1. RbCaH3 (rubidium calcium hydride) (Pm-3m, #221), (001) biaxial strain, ε = +0.8%: DFT (r2SCAN) energy relative to the unstrained structure 0.311 meV per atom, average in-plane stress (tensile positive) 0.480 GPa
2. NaLi2AgI4 (Ama2, #40): r2SCAN+D3(BJ)-ATM ΔHf -1.3 eV per atom
3. Pb4SSe2Te (Cccm): DFT (r2SCAN) median photon energy of the optical transitions 2.753 eV, E − E(I-4m2 ordering) -9.112 meV per atom
4. BaLi2Si (P63/mmc): DFT (LDA) (remark: doubtful: it includes the strain energy of another functional's geometry) ΔHf -0.3 eV per atom